PET-OMat-S (machine-learned potential) predicts that ordered InAs0.25P0.75 in P-43m, cubic has a Vickers hardness (empirical estimate) of 4.507 GPa, a longitudinal speed of sound in a polycrystal of 4.454 km/s, a transverse speed of sound in a polycrystal of 2.498 km/s and an elastic Debye temperature of 275.2 K. DFT-PBE predicts that Al2In2P2AsSb in Pmm2, orthorhombic has a Vickers hardness (empirical estimate) of 4.808 GPa, a longitudinal speed of sound in a polycrystal of 4.863 km/s, a transverse speed of sound in a polycrystal of 2.730 km/s and an elastic Debye temperature of 304.0 K. DFT-PBE gives Al3GaPAs2Sb in Cm, monoclinic a Vickers hardness (empirical estimate) of 5.736 GPa, a longitudinal speed of sound in a polycrystal of 5.438 km/s, a transverse speed of sound in a polycrystal of 3.139 km/s and an elastic Debye temperature of 357.7 K. GFN1-xTB (tight binding) gives Ge7C in P-43m, cubic a Vickers hardness (empirical estimate) of 5.513 GPa, a longitudinal speed of sound in a polycrystal of 5.107 km/s, a transverse speed of sound in a polycrystal of 2.681 km/s and an elastic Debye temperature of 322.2 K. GFN1-xTB (tight binding) predicts that SiGe5C6 in P31m, trigonal has a Vickers hardness (empirical estimate) of 17.15 GPa, a longitudinal speed of sound in a polycrystal of 7.799 km/s, a transverse speed of sound in a polycrystal of 4.650 km/s and an elastic Debye temperature of 665.6 K. DFT-PBEsol gives ordered Si0.5Sn0.375Ge0.125 in P-43m, cubic a Vickers hardness (empirical estimate) of 6.150 GPa, a longitudinal speed of sound in a polycrystal of 5.204 km/s, a transverse speed of sound in a polycrystal of 3.038 km/s and an elastic Debye temperature of 341.0 K. GFN1-xTB (tight binding) gives ordered Si0.625Ge0.375 in P-43m, cubic a Vickers hardness (empirical estimate) of 6.215 GPa, a longitudinal speed of sound in a polycrystal of 6.412 km/s, a transverse speed of sound in a polycrystal of 3.555 km/s and an elastic Debye temperature of 415.6 K. PBE+D3(BJ) gives Ga3Al3AsP2Sb3 in P31m a Vickers hardness (empirical estimate) of 5.555 GPa, a longitudinal speed of sound in a polycrystal of 5.063 km/s, a transverse speed of sound in a polycrystal of 2.889 km/s and an elastic Debye temperature of 327.5 K. PET-OMat-S (machine-learned potential) gives ordered Si0.375Ge0.625 in P-43m, cubic a Vickers hardness (empirical estimate) of 7.647 GPa, a longitudinal speed of sound in a polycrystal of 5.732 km/s, a transverse speed of sound in a polycrystal of 3.494 km/s and an elastic Debye temperature of 407.7 K. DFT-PBE gives ordered AlAs0.25P0.75 in P-43m, cubic a Vickers hardness (empirical estimate) of 6.793 GPa, a longitudinal speed of sound in a polycrystal of 7.228 km/s, a transverse speed of sound in a polycrystal of 4.116 km/s and an elastic Debye temperature of 489.4 K. DFT-PBE gives Al4AsPSb2 in Pm, monoclinic a Vickers hardness (empirical estimate) of 5.276 GPa, a longitudinal speed of sound in a polycrystal of 5.386 km/s, a transverse speed of sound in a polycrystal of 3.087 km/s and an elastic Debye temperature of 345.1 K. DFT-PBEsol gives InGa2Al3P6 in P31m, trigonal a Vickers hardness (empirical estimate) of 6.646 GPa, a longitudinal speed of sound in a polycrystal of 6.430 km/s, a transverse speed of sound in a polycrystal of 3.586 km/s and an elastic Debye temperature of 430.4 K. DFT-PBE gives Al2In4As5P in P1 a Vickers hardness (empirical estimate) of 4.637 GPa, a longitudinal speed of sound in a polycrystal of 4.527 km/s, a transverse speed of sound in a polycrystal of 2.544 km/s and an elastic Debye temperature of 281.6 K. GFN1-xTB (tight binding) gives B6N3As2P in P31m a Vickers hardness (empirical estimate) of 21.12 GPa, a longitudinal speed of sound in a polycrystal of 9.826 km/s, a transverse speed of sound in a polycrystal of 5.774 km/s and an elastic Debye temperature of 900.0 K. DFT-PBE predicts that Al4As2PSb in Pm, monoclinic has a Vickers hardness (empirical estimate) of 5.697 GPa, a longitudinal speed of sound in a polycrystal of 5.733 km/s, a transverse speed of sound in a polycrystal of 3.287 km/s and an elastic Debye temperature of 374.8 K. DFT-PBEsol gives In2GaAl3P6 in P31m, trigonal a Vickers hardness (empirical estimate) of 6.105 GPa, a longitudinal speed of sound in a polycrystal of 6.106 km/s, a transverse speed of sound in a polycrystal of 3.362 km/s and an elastic Debye temperature of 398.7 K. DFT-PBEsol predicts that AlInGa4P3As3 in P1, triclinic has a Vickers hardness (empirical estimate) of 6.449 GPa, a longitudinal speed of sound in a polycrystal of 5.334 km/s, a transverse speed of sound in a polycrystal of 3.048 km/s and an elastic Debye temperature of 358.6 K. GFN1-xTB (tight binding) gives B6N3AsP2 in P31m a Vickers hardness (empirical estimate) of 23.75 GPa, a longitudinal speed of sound in a polycrystal of 10.73 km/s, a transverse speed of sound in a polycrystal of 6.560 km/s and an elastic Debye temperature of 1028 K. DFT-r2SCAN predicts that Si6SnGe5 in P31m, trigonal has a Vickers hardness (empirical estimate) of 8.792 GPa, a longitudinal speed of sound in a polycrystal of 6.238 km/s, a transverse speed of sound in a polycrystal of 3.791 km/s and an elastic Debye temperature of 443.6 K. DFT-r2SCAN gives Ga3AlIn2N6 in P31m a Vickers hardness (empirical estimate) of 13.73 GPa, a longitudinal speed of sound in a polycrystal of 6.986 km/s, a transverse speed of sound in a polycrystal of 3.864 km/s and an elastic Debye temperature of 552.3 K.